First-principles data

When a surface Ni atom (bonded to 6 Al and 4 Ni, and to O of the adsorbate; 0.2 Å below the adsorbate-free surface's top heavy atom; one of 2 alike) beside reacted H2O2 (split into 2 × OH (on Al and Ni)) on pristine NiAl (110) facet (coverage 1.08 per nm²) is calculated with r²SCAN+rVV10 (remark: other products may be lower), the smallest bond length d(Ni–Al) is 2.37 Å, the largest bond length d(Ni–Al) is 2.67 Å, the shortest Ni-Ni bond distance is 2.67 Å, the longest Ni-Ni bond distance is 2.91 Å and the bond length between surface Ni and adsorbate O is 2.12 Å. When gaseous CuF(NH2)⁺ (triplet, cation of: amidofluorocopper) is calculated with ωB97X-D3(BJ) (remark: a ground state's spin is unsure), the ZPE correction is 0.711 eV, the lowest normal-mode frequency (harmonic) is 151 cm-1 and the highest vibrational frequency in the harmonic approximation is 3532 cm-1. We ran ωB97M(2)//PBE0-D3(BJ) on the gas-phase reaction TeH(tBu) → TeH + tBu (remark: spin-orbit coupling is treated only roughly) and found that its BDE at 298 K is 207.7 kJ mol⁻¹. When Si at the Cu(111)/β-Si3N4(0001) coincidence interface (one solute atom per 0.50 nm², matched at 9:1 surface cells, rotated by 0°, Si3N4 strained by -0.3% and -0.3%) is calculated with r2SCAN meta-GGA (remark: not checked against measurements; an idealized interface, with no sites tried inside the Si3N4; the conductor would break within itself first; the fracture surfaces are metastable; includes a transfer of charge that parted faces wouldn't have), the surface segregation energy, substitutional solute in bulk Cu to the Si3N4 fracture surface, negative if bound is 0.29 eV.